First-principles data

At the DFT-r2SCAN level, Al3BN4 (space group P-43m, #215) (+1.2% biaxial strain in the (001) plane) shows an average electron effective mass of 0.47 mₑ. At the PET-OMAD-S (machine-learned potential) level, PbCdS2 (space group P-6m2, #187) (remark: doubtful: it includes the strain energy of another functional's geometry) shows an E_f of -0.3 eV atom⁻¹. At the MEAM (force field) level, PdCo (space group P-3m1, #164) (-3% biaxial strain in the (0001) plane, other dimensions held) (remark: not the ground state) shows a strain energy of 40.69 meV per atom and a direction-averaged in-plane stress σ_ip (positive for tension) of -18.29 GPa. According to PBE0@PBE, NaBiSe2 (space group R-3m, #166) (on the lattice of AgBiSe2) has a calculated energy gap of 2.0 eV. According to r2SCAN+D3(BJ), TiSn2S3Se3 (space group P3m1, #156) (-0.8% biaxial strain in the (0001) plane) (remark: doubtful: the gap is so narrow that the bands may be crossed or inverted) has a calculated energy gap of 0.0 eV. According to HSE06@PBE, MgZnF4 (space group Cmmm) (+3% shear strain between [010] and [001]) has a calculated minimum direct band gap of 7.370 eV. At the DFT-PBEsol level, Ti3CN2 (space group I4/mmm, #139) shows a calculated energy gap of 0.0 eV. According to SevenNet-l3i5 (machine-learned potential), CrMoN2 (space group Cc, #9) has an arithmetic mean of the Voigt and Reuss shear moduli of 149.3 GPa, a Hill Young's modulus E_H of 386.4 GPa, a Poisson's ratio ν_H in the Hill approximation of 0.293, a longitudinal sound velocity v_l (polycrystalline) of 8.028 km s⁻¹, a v_t (polycrystal) of 4.340 km s⁻¹ and a Debye temperature Θ_D from the average sound velocity of 687.9 K. According to DFT (LDA), CsNaMgSe2 (space group P-4m2, #115) has a lowest q = 0 optical phonon frequency ν_opt (minus sign if imaginary) of -56.86 1/cm. At the PET-OMat-S (machine-learned potential) level, CrMnP (space group P4/nmm) shows an arithmetic mean of the Voigt and Reuss shear moduli of 75.47 GPa, a Hill Young's modulus E_H of 192.1 GPa, an elastic stiffness coefficient c11 of 197.4 GPa, an elastic stiffness coefficient c12 of 156.9 GPa, an elastic stiffness coefficient c13 of 69.72 GPa and an elastic stiffness coefficient c33 of 279.9 GPa. According to DFT-r2SCAN, TiMoN2 (space group P-3m1, #164) has an average v_F of 4.036 10⁵ m/s. At the DFT-PBEsol level, SrCuNiAs2 (space group I-4m2) (+2.25% biaxial strain in the (110) plane) shows a density of states within about 0.2 eV of the Fermi energy of 0.422 states/eV per atom, a strain energy of 5.328 meV per atom and a direction-averaged in-plane stress σ_ip (positive for tension) of 2.143 GPa.